formula & space group & case & functional & remark & result & experiment \\
\hline
orthorhombic In$_4$Se$_3$ & Pnnm, orthorhombic & temperature: 600, bands: hse06, carriers: holes, doping: 19 & AMSET without the carriers' screening of phonons (r2SCAN's bands fitted to HSE06's, with spin-orbit coupling) & - & Seebeck coefficient calculated with AMSET at 600 K and a hole concentration of 10¹⁹ cm⁻³ 249 μV/K; p-type PF_max (AMSET, 600 K) 2.6 μW/(cm K²); peak thermoelectric power factor (PF) for holes along the most favorable axis calculated with AMSET at 600 K 4.3 μW/(cm K²); AMSET peak σS² along the most favorable axis divided by σS² along the least favorable axis at equal p-type doping and 600 K 2.6; dimensionless figure of merit at 600 K, optimized over hole concentration, for an assumed phonon thermal conductivity 0.15 & - \\
monoclinic Ge$_5$P$_6$ & C2/m, monoclinic & (201) surface & r2SCAN & - & work function 5.24 eV & - \\
rhombohedral Lu$_2$Cu$_6$ScIn$_3$O$_{12}$ & R$\bar{3}$, rhombohedral & - & r2SCAN+U & - & crystal density 6.58 g cm⁻³; signed distance to the hull of all other phases (positive above) 17 meV per atom & - \\
monoclinic As$_2$Te$_3$ & - & - & rev-vdW-DF2 & - & formation energy per atom -0.01 eV/atom & formation enthalpy -37.656 kJ/mol (298.15 K) \\
Li2ZnAl2(CN2)5 & C2221 & - & B3LYP & - & calculated E$_g$^dir 4.13 eV; crystal density 2.69 g cm⁻³; signed distance to the hull of all other phases (positive above) 94 meV per atom & - \\
tetragonal KSrLa$_3$Te$_{10}$ & I4mm, tetragonal & - & r2SCAN & - & energy width of the hyperbolic regime 1.78 eV; CIELAB chroma 24; a* value 21; b* component in CIE L*a*b* color space 11; lowest plasma energy ħω_p over all polarisations 0.13 eV; solar-weighted absorptance of a planar surface 47 % & - \\
BaSrV2O6 & P63/mmc & - & r2SCAN & - & minimum optical phonon frequency at q = 0 -39 1/cm; maximum phonon frequency ω$_{max}$ at the Gamma point (no NAC) 636 1/cm & - \\
Mg5In2Ga & I4/mcm & - & r2SCAN, from the optical spectrum & - & Drude plasma energy ħω_p 5.64 eV & - \\
orthorhombic B$_2$O$_3$ & Pbcn, orthorhombic & temperature: 300 & Boltzmann equation in PET-MAD, on a structure that the potential relaxed and DFT didn't & - & isotropic average of the lattice thermal conductivity κ$_l$ at room temperature from MLP-based BTE calculations 78.69 W/m-K; κ$_{ph}$ at room temperature along the most thermally conductive direction, from the BTE using a machine learning potential (MLP) 88.48 W/m-K; lowest directional lattice thermal conductivity at room temperature from the Boltzmann transport equation with a machine-learning interatomic potential 67.07 W/m-K; anisotropy factor κ$_{lat}$(max)/κ$_{lat}$(min) at room temperature from the BTE with MLIP force constants 1.32; direction-averaged LTC in the isotopically pure limit at room temperature (MLP-based phonon BTE) 80.52 W/m-K; mean frequency-normalised phonon linewidth at room temperature from MLIP-based Boltzmann transport 0.39 % & B2O3 (amorphous): thermal conductivity 0.58 W/(m K) (300 K) \\
rhombohedral W$_2$Si$_3$As$_3$SeS$_3$ & R3, rhombohedral & - & r2SCAN+D4 & - & shear modulus 21 GPa; elastic modulus (E) 53 GPa & - \\
monoclinic CsYCd$_2$Te$_4$ & C2/m, monoclinic & - & r2SCAN+rVV10 & - & crystal density 5.36 g cm⁻³; signed distance to the hull of all other phases (positive above) 45 meV per atom; cohesive energy (E$_{coh}$) 3.29 eV/atom & - \\
MgCu4Sn & F-43m & - & r2SCAN, for the best-conducting or the mean polarisation & above a zero of ε1 at 0.58 eV that is too damped to count & lowest plasmon energy (best-conducting or mean polarization) 13.67 eV & - \\
Os3P3Te2Se & P21/c & - & r2SCAN+rVV10 & - & calculated E$_g$ 1.43 eV & - \\
trigonal InTe$_2$ & P$\bar{3}$m1, trigonal & - & r2SCAN+rVV10 & - & formation energy per atom -0.24 eV/atom & - \\
rhombohedral LiVS$_2$ & R3m, rhombohedral & temperature: 300 & Boltzmann equation in r2SCAN & without scattering by spins & κ$_l$,avg (300 K, phonon BTE, r2SCAN) 10.43 W/m-K; smallest principal value of the lattice thermal conductivity tensor at room temperature calculated with the r²SCAN functional 2.58 W/m-K; κ$_{ph}$ anisotropy (most conductive over least conductive direction) at room temperature in r2SCAN 5.6 & - \\
monoclinic Nb$_2$Tc$_2$C$_3$ & C2/m, monoclinic & - & PBEsol & - & total magnetic moment per atom 0.00 μB per atom & - \\
CaCrO4 & I41/amd & - & r2SCAN+U & - & formation energy per atom -2.46 eV/atom & formation enthalpy -1379.1 kJ/mol (single crystal, 298 K) \\
tetragonal HfAl$_3$ & I4/mmm, tetragonal & spin-orbit: if heavy & the Boltzmann equation for a metal (on r2SCAN's electron-phonon coupling, with PBEsol's spin-orbit correction) & - & ρ$_{ph}$(300 K) 13.93 μΩ-cm; ρ$_{ph}$(300 K) along the best-conducting direction (r2SCAN, SOC-corrected where applicable) 11.23 μΩ-cm; ρ$_{max}$/ρ$_{min}$ over directions (r2SCAN, SOC-corrected where applicable) 2.38; electron mean free path λ at room temperature (r2SCAN, with any SOC correction) 14.4 nm; Drude relaxation time at room temperature (r2SCAN, with any spin-orbit correction) 17.7 fs; 300 K resistivity of 8-nm-wide square nanowires from r2SCAN, corrected for spin-orbit interaction where applicable 29.5 μΩ-cm & - \\
tetragonal Na$_4$Pd$_2$O & P4/nmm, tetragonal & spin-orbit: if heavy & r2SCAN & - & ρ$_{ph}$(300 K) along the best-conducting direction (r2SCAN, SOC-corrected where applicable) 6.21 μΩ-cm; ρ$_{max}$/ρ$_{min}$ over directions (r2SCAN, SOC-corrected where applicable) 54.33; Ziman resistivity ρ$_e$-ph at T = 77 K (r²SCAN plus SOC correction, if any) 1.84 μΩ-cm; r2SCAN phonon-limited temperature coefficient of resistivity α at room temperature with any correction for spin-orbit coupling 0.349 % per K; Drude relaxation time at room temperature 24.0 fs; r2SCAN plasma frequency 4.69 eV & - \\
tetragonal RbTlS$_2$ & I4/mcm, tetragonal & - & r2SCAN & - & shear modulus 14 GPa; elastic modulus (E) 34 GPa & - \\
rhombohedral CoCuSi$_4$ & R$\bar{3}$m, rhombohedral & - & r2SCAN & - & formation energy per atom -0.10 eV/atom & - \\
CuInSiTe4 & I-4 & - & r2SCAN & - & total magnetic moment per atom 0.00 μB per atom & - \\
Sr5Ge2N6 & C2/c & - & HSE06 & - & total magnetic moment per atom 0.00 μB per atom & - \\
cubic Ni$_2$BeSi & Fm$\bar{3}$m, cubic & - & PBEsol & - & calculated E$_g$ 0.00 eV & - \\